First-principles data

wurtzite-stannite copper zinc silicon selenide, Pb dopant on a Cu site (Pb_Cu), 1 in 8; DFT (r2SCAN); lattice constant a 7.734 Å; lattice constant b 6.923 Å; lattice constant c 6.577 Å; mean distance from the doped site to its 4 nearest neighbours 2.913 Å; change in volume per atom 4.154 %
Pd₃AuIn (100) surface (Cmcm), 9.2 Å film; GAM (remark: doubtful: it includes the strain energy of another functional's geometry); surface energy 0.85 J/m2
FrCuO (Cmcm); HISS+SOC; mean electron mass 0.76 m_e
Sc₄Co (I4/m); DFT-LDA; bulk modulus 76 GPa
CaInO2Cl (C2/m), neutral Cl vacancy, 30-atom cell; DFT (PBEsol); calculated widest gap near the Fermi level 2.549 eV; calculated gap between filled and empty levels 0.000 eV
Mn5Si3 (P63/mcm), Co substituting for Mn (15-fold site), 1 in 20; hybrid DFT (HSE06); density of states within about 0.4 eV of the Fermi level 0.310 states/eV per atom; spin polarisation near the Fermi level -37.06 %; largest spin moment on one atom 3.813 μB
In₅CP₄ (I4/m); DFT (PBEsol); volume 18.9 Å³/atom
SrCa2Al (P4/mmm); DFT (r2SCAN); lattice constant a 3.834 Å; lattice constant c 10.06 Å; density 2.187 g/cm³; mean distance to the nearest neighbour 3.404 Å; shortest distance between two atoms 3.260 Å
Ti₈AlC₄ (I4/m), neutral C-site vacancy (V_C), 26-atom cell, from the pure elements; DFT (PBEsol); defect formation energy 2.76 eV
CaNiRuGe₂ (I4̄m2); vdW-DF3-opt2; density of states within about 0.2 eV of the Fermi level 0.380 states/eV per atom
CaIrGa4 (Pmma), Ge substituting for Ga (next to 2 Ca, 8 Ga and 2 Ir), 1 in 16; DFT (r2SCAN); density of states within about 0.4 eV of the Fermi level 0.186 states/eV per atom
Ba₃In₄Ge₂ (C2/m); optB88-vdW; density of states within about 0.4 eV of the Fermi level 0.325 states/eV per atom
CuV₂F₁₂ (P1̄), freestanding sheet, 1 layer; rVV10; energy of formation -2.56 eV/atom
Hg3CdSe2Te2 (Cm); DFT (PBEsol); volume 31.7 Å³/atom
CaLaS2, (110) film, about 12 Å thick ({100} on the underlying cubic axes), with Mg for the outermost Ca; hybrid DFT (HSE06); calculated band gap 0.00 eV
Ca₃Pd₂Au₇ (C2/m); hybrid DFT (HSE06); density of states within about 0.4 eV of the Fermi level 0.296 states/eV per atom